Calculated properties

When Cu2CdSnSeS3 (space group Cm) is calculated with DFT-HSE06, the calculated Eg^dir is 0.99 eV.
We ran DFT-HSE06 on Ge5Te6 (space group C2/c) and found that its calculated Eg^dir is 0.85 eV.
We ran DFT-HSE06 on trigonal Nd2GeBr2 (space group No. 164) (remark: 4f levels left out) and found that its calculated Eg^dir is 0.73 eV.
When monoclinic Sr2Ti3O8 (space group No. 12) is calculated with r2SCANh, the calculated Eg^dir is 4.34 eV, the calculated Eg (with SOC) is 4.19 eV, the ρ is 4.32 g/cm^3 and the energy relative to competing phases is 47 meV atom⁻¹.